Within rev-vdW-DF2//r2SCAN+rVV10, iPrOH adsorbed on Si(111), with one CH3 on each top Si atom (coverage 0.87 per nm², intact) (remark: not checked against measurements) is found to have an adsorption energy E_ads (negative = exothermic) of -0.24 eV. Within r2SCAN+rVV10, Fe cluster with 3 atoms on Ir(111) (lowest flat-lying form) is found to have a d_min(Fe-Fe) in the cluster of 2.61 Å, a shortest adsorbate–Ir(surface) distance of 2.45 Å, a Q_Bader of the cluster of 1.48 e, a total Hirshfeld spin moment of the cluster of 10.2 μB and a metal–support adhesion energy of the whole cluster, with the free cluster held in its adsorbed shape (positive if bound) of 10.02 eV. Within harmonic transition-state theory on optB88-vdW//rev-vdW-DF2, CH₃CH(CH₃)NH₂(a) → CH₃CH(CH₃)NH(a) + H(a) on CoSi₂(110)-Co/Si (remark: the same calculation in rev-vdW-DF2 missed its lab check on barriers) is found to have a log10(k_1/s⁻¹), forward step, T = 200 °C of 4.7, a log10(k_1/s⁻¹), forward step, T = 300 °C of 6.2, a log10(k_1/s⁻¹), forward step, T = 400 °C of 7.2, a base-10 logarithm of the per-site reverse rate constant in s⁻¹ at 300 °C and unit coverages of 2.0 and a log10 of the reactive uptake coefficient per gas-surface collision at T = 300 °C of -0.2. Within r2SCAN+rVV10, the 8-formula-unit BaTiO₃ perovskite supercell with 4 Na substituted for Ba and 4 Ta for Ti (one quasi-random cell, stress-free, space group Cc) (remark: not checked against measurements) is found to have a ⟨Ba–X⟩ bond length of 2.809 Å, a smallest nearest-neighbor distance around Ba of 2.741 Å, an effective CN of Ba atoms of 11.9, a maximum displacement of barium atoms from their ideal sites of 0.08 Å, a ⟨Na–X⟩ bond length of 2.755 Å and a smallest nearest-neighbor distance around Na of 2.489 Å. Within DD-PBE0, H interstitial in an amorphous Sn-Zn mixed oxide (Sn:Zn = 1:1 by moles of metal) (mean over samples, Fermi level at the conduction band minimum, against ½H2) (remark: a learned potential made the glass; not checked against measurements) is found to have a formation energy at the most stable site in charge state +1 of -0.90 eV and a ΔE_f(q = -1) at the lowest-energy site, with q = -1 limited to the hydride of 0.50 eV. Within LAK on r2SCAN geometries, a Zn atom (bonded to 4 O; 3.55 Å from the defect) at an O vacancy with one H 2.5 Å away (charge -1; as H on metal; the missing O was bonded to 2 Ga and 2 Zn; the metals nearest to the vacant site are Zn at 1.6 Å, Ga at 2.1 Å, Ga at 2.2 Å, Zn at 2.4 Å and Ga at 3.6 Å) in amorphous Ga-Zn-O with Ga:Zn = 2:1 (remark: such values missed their lab check; a learned potential made the glass; metals trap two of the electrons) is found to have a C_Q(⁶⁷Zn) of 28.4 MHz. tetragonal (P42/nmc) ZrO2 with Sc on 6.25% of the cation sites and H on 3.12% of the anion sites (stress-free, one quasi-random Zr30Sc2O62H2 cell) was studied in DFT (LDA) (remark: the same calculation in r2SCAN+rVV10 missed its lab check), where its mean static k value at fixed strain equals 38.4, its lowest principal clamped static permittivity ε^S equals 20.9, its intermediate principal low-frequency dielectric constant at constant strain, ionic plus electronic equals 46.0 and its highest principal static k value at fixed strain equals 48.2. Within DFT-HSE06, Hf-site Nb near the a-HfO₂/a-InGaZn₄O₇ interface (0.8 Å into the amorphous HfO2 from interface 1, at a site bonded to 5 O) (remark: one site in one model) is found to have a net spin moment of the cell at charge +1 of 0.00 μB, a shortest bond distance from the Nb atom, to a neighbouring O, charge state +1 of 1.837 Å and an intrinsic atomic orbital charge, Nb atom, q = +1 of 1.81 e.